{"formula": "amorphous HfO2 with 6.7 OH per nm²", "case": "reaction O-H* + MoCl5 → O-MoCl4* + HCl at a full inhibitor layer of acetylacetone (enol) (bound by Hacac + OH* → C5H7O2* + H2O; 3.3 per nm²), 1.19 nm² cell, gas at 10 Pa", "xc": "transition-state theory on rev-vdW-DF2//r2SCAN+rVV10", "remark": "not checked against measurements; a product has no bond to the surface, and might desorb; a surface atom is drawn up, over an unknown barrier; an electron may have moved between the precursor and the surface; from a constrained structure, not a true saddle; one patch of a glass that a learned potential made; the adsorbed precursor is ionized, so this holds only at about one per cell; with estimated vibrations", "common logarithm of the net per-site reaction rate in s⁻¹ at 250 °C, competition from other reactions ignored": -4.7, "common logarithm of the net per-site reaction rate in s⁻¹ at 400 °C, competition from other reactions ignored": -4.1, "common logarithm of the net per-site reaction rate in s⁻¹ at 550 °C, competition from other reactions ignored": -3.7}
{"formula": "bare tungsten(110)", "case": "reaction Hf(NMe2)4 → C8H23HfN4* + H* (by C-H scission; Hf(NMe2)4 = tetrakis(dimethylamido)hafnium) at a full inhibitor layer of acetone (bound by acetone → C3H5O* + ½ H2; 4.7 per nm²), less one molecule per cell,, 1.48 nm² cell, gas at 10 Pa", "xc": "transition-state theory on r2SCAN+rVV10", "remark": "not checked against measurements; assumes that the H is carried off; with estimated vibrations", "common logarithm of the net per-site reaction rate in s⁻¹ at 150 °C, competition from other reactions ignored": -3.5, "common logarithm of the net per-site reaction rate in s⁻¹ at 250 °C, competition from other reactions ignored": -4.1, "common logarithm of the net per-site reaction rate in s⁻¹ at 350 °C, competition from other reactions ignored": -4.5}
{"formula": "OH-terminated amorphous SiO2 (4.1 OH nm⁻²)", "case": "reaction C5H10F3OSi* + H* → C5H11F3OSi at a full inhibitor layer of (dimethylamino)dimethyl(3,3,3-trifluoropropyl)silane (bound by SiMe2(C2H4CF3)(NMe2) + H* → SiC5H10F3* + C2H7N; 2.1 per nm²), 1.45 nm² cell", "xc": "transition-state theory on r2SCAN+rVV10", "remark": "this method missed its lab check on layers' densities and losses; no saddle was found; one patch of a glass that a learned potential made; the reference surface relaxed to a lower form; the slab has a lower form", "common logarithm of the net per-site reaction rate in s⁻¹ at 150 °C, competition from other reactions ignored": -14.8, "common logarithm of the net per-site reaction rate in s⁻¹ at 250 °C, competition from other reactions ignored": -8.3, "common logarithm of the net per-site reaction rate in s⁻¹ at 350 °C, competition from other reactions ignored": -3.9, "common logarithm of the net per-site reaction rate in s⁻¹ at 450 °C, competition from other reactions ignored": -0.7}
{"formula": "bare TiN(100)", "case": "reaction LaCp3 → C15H14La* + H* (by C-H scission, on the surface's metal atoms; LaCp3 = tris(cyclopentadienyl)lanthanum) at a full inhibitor layer of aniline (bound by aniline → C6H6N* + ½ H2; 4.5 per nm²), 1.78 nm² cell, gas at 10 Pa", "xc": "transition-state theory on r2SCAN+rVV10", "remark": "not checked against measurements; assumes that the H is carried off; its electronic state is in doubt; other bonds change too; with estimated vibrations", "common logarithm of the net per-site reaction rate in s⁻¹ at 150 °C, competition from other reactions ignored": -25.3, "common logarithm of the net per-site reaction rate in s⁻¹ at 250 °C, competition from other reactions ignored": -20.7, "common logarithm of the net per-site reaction rate in s⁻¹ at 350 °C, competition from other reactions ignored": -17.6}
{"formula": "bare ruthenium(0001)", "case": "reaction [C8H17S]* + RuO4 → [C8H17S]ORuO3* at a full inhibitor layer of 1-octanethiol (bound by OctSH → C8H17S* + ½ H2; 5.7 per nm²), 1.57 nm² cell, gas at 10 Pa", "xc": "transition-state theory on rev-vdW-DF2//r2SCAN+rVV10", "remark": "not checked against measurements; from a constrained structure, not a true saddle; other bonds change too; the adsorbed precursor is ionized, so this holds only at about one per cell; the top may be a constrained point on the way into the layer; with estimated vibrations", "common logarithm of the net per-site reaction rate in s⁻¹ at 150 °C, competition from other reactions ignored": -8.5, "common logarithm of the net per-site reaction rate in s⁻¹ at 250 °C, competition from other reactions ignored": -6.8, "common logarithm of the net per-site reaction rate in s⁻¹ at 350 °C, competition from other reactions ignored": -5.6}